First-principles data

- a-SiCN:H with 21 at.% H (modeled as Si46N32C26H28), reaction Si-H + HBr → Si-Br + H2 of one molecule with one Si-H bond, one bond (1.5 Å) selected as representative, nearest neighbors of the attacked Si: H 1.50 Å, C 1.82 Å, C 1.84 Å, C 1.88 Å, leaving H bonded to 1 Si: r2SCAN on r2SCAN+rVV10 geometries (remark: not checked against measurements; the glass is a bond-switching model; other bonds change too; this glass's gap and easiest reactions may be those of defects) energy of the pre-reaction complex relative to the gas-phase molecule and the bare glass 1.44 eV
- low-density a-SiO2, reaction Si-O + NH3 → Si-NH2 + H-O of one molecule with one Si-O bond, one 1.63 Å bond screened for low saddle-point and product energies, nearest neighbours 4 O for the attacked Si and 2 Si for the leaving O, whose bond angle is 160°: PBE0-D3(BJ) on r2SCAN+rVV10 geometries (remark: not checked against measurements; the glass is a bond-switching model) energy of the pre-reaction complex relative to the gas-phase molecule and the bare glass -0.85 eV
- glassy GeSe2, reaction Ge-Se + NH3 → Ge-NH2 + H-Se of one molecule with one Ge-Se bond, at a typical Ge–Se–Ge linkage of 80°, breaking bond 2.38 Å, target Ge bonded to 4 Se, leaving Se to 2 Ge: r2SCAN+rVV10 (remark: not checked against measurements; a learned potential made the glass) energy of the pre-reaction complex relative to the gas-phase molecule and the bare glass -0.52 eV
- glassy CaMgSi2O6, reaction Ca-O + HF → Ca-F + H-O of one molecule with one Ca-O bond, single typical site, bond length 2.43 Å, first shell of target Ca: 7 O, of leaving O: 1 Si and 3 Ca, angles to the bond at O: 105°, 110°, 117°: rev-vdW-DF2 on r2SCAN+rVV10 geometries (remark: not checked against measurements; a learned potential made the glass; other bonds change too; the search is unsure in glasses with a metal) energy of the pre-reaction complex relative to the gas-phase molecule and the bare glass -0.53 eV
- organosilicate glass (SiCOH) with CH2 as a quarter of its bridges (modelled as Si32C16O48H32), reaction Si-O + CH3OH → Si-OCH3 + H-O of one molecule with one Si-O bond, at one 1.64 Å bond picked for a low product, with the attacked Si bonded to 3 O and 1 C, and the leaving O to 2 Si at an angle of 135° to the bond: r2SCAN+rVV10 (remark: not checked against measurements; the glass is a bond-switching model) energy of the pre-reaction complex relative to the gas-phase molecule and the bare glass -0.48 eV
- Si-rich hydrogenated amorphous silicon nitride (a-SiN:H, 13 at.% H, Si52N56H16 supercell), reaction Si-H + H2 → Si-H + H2 of one molecule with one Si-H bond, one 1.48 Å bond chosen for a low-energy final state, first coordination shell 2 H + 2 N around the attacked Si and 1 Si around the leaving H: rev-vdW-DF2 on r2SCAN+rVV10 geometries (remark: not checked against measurements; the glass is a bond-switching model) energy of the pre-reaction complex relative to the gas-phase molecule and the bare glass -0.02 eV
- glassy ZnSnO3, reaction Zn-O + H2 → Zn-H + H-O of one molecule with one Zn-O bond, single representative site, bond length 2.07 Å, nearest neighbors 4 O for the attacked Zn and 3 Zn and 1 Sn for the leaving O, whose other bonds lie at 80°, 109° and 125° to the breaking bond: rev-vdW-DF2 on r2SCAN+rVV10 geometries (remark: not checked against measurements; a learned potential made the glass; other bonds change too; the search is unsure in glasses with a metal; the energy may include a settling of the glass) energy of the pre-reaction complex relative to the gas-phase molecule and the bare glass 0.76 eV
- glassy MgSiO3, reaction Si-O + H2 → Si-H + H-O of one molecule with one Si-O bond, for one 1.56 Å Si–O bond chosen for a low-energy transition state, attacked Si bonded to 4 O, leaving O bonded to 1 Si and 1 Mg with a bond angle of 144°: rev-vdW-DF2 on r2SCAN+rVV10 geometries (remark: not checked against measurements; a learned potential made the glass; the search is unsure in glasses with a metal) energy of the pre-reaction complex relative to the gas-phase molecule and the bare glass -0.08 eV
- P2O5-SiO2 glass with an atomic ratio Si:P of 8:1 (model composition Si32P4O74), reaction P-O + CH3OH → P-OCH3 + H-O of one molecule with one P-O bond, for one 1.59 Å P–O bond chosen for a low-energy transition state, attacked P bonded to 4 O, leaving O bonded to 1 P and 1 Si with a bond angle of 136°: r2SCAN+rVV10 (remark: not checked against measurements; the glass is a bond-switching model) energy of the pre-reaction complex relative to the gas-phase molecule and the bare glass -0.51 eV
- glassy Nb2O5, reaction Nb-O + H2 → Nb-H + H-O of one molecule with one Nb-O bond, at a typical Nb–O–Nb linkage of 145°, breaking bond 1.86 Å, target Nb bonded to 6 O, leaving O to 2 Nb: rev-vdW-DF2 on r2SCAN+rVV10 geometries (remark: not checked against measurements; a learned potential made the glass; the search is unsure in glasses with a metal) energy of the pre-reaction complex relative to the gas-phase molecule and the bare glass 0.14 eV
- amorphous SiOₓ with x = 1.75 (modelled as Si40O70), reaction Si-Si + HCl → Si-Cl + H-Si of one molecule with one Si-Si bond, at one 2.34 Å bond picked as typical, with the attacked Si bonded to 3 O and 1 Si, and the leaving Si to 3 O and 1 Si at angles of 102°, 115° and 120° to the bond: r2SCAN on r2SCAN+rVV10 geometries (remark: not checked against measurements; the glass is a bond-switching model) energy of the pre-reaction complex relative to the gas-phase molecule and the bare glass 0.03 eV
- glassy Ta3N5, reaction Ta-N + H2S → Ta-SH + H-N of one molecule with one Ta-N bond, for one 2.09 Å Ta–N linkage taken as typical, its attacked Ta having 5 bonds to N and its outgoing N bridging 4 Ta at 97°, 99° and 148° to the linkage: r2SCAN+rVV10 (remark: not checked against measurements; a learned potential made the glass; other bonds change too; the search is unsure in glasses with a metal) energy of the pre-reaction complex relative to the gas-phase molecule and the bare glass 1.52 eV